Calculated properties

Within DFT (r2SCAN), CuGdIn (10-10) [P-62m] (19.2 Å film) is found to have an average DOS within approximately ±0.2 eV of the Fermi level of 0.582 states/eV per atom, a near-EF spin polarization of 13.20 % and a maximum local spin moment of 7.389 μ_B.
Within DFT (r2SCAN), the (100) surface of LaAg2Zn2 [I4/mmm] (8.5 Å film) (remark: doubtful) is found to have an average DOS within approximately ±0.2 eV of the Fermi level of 0.583 states/eV per atom.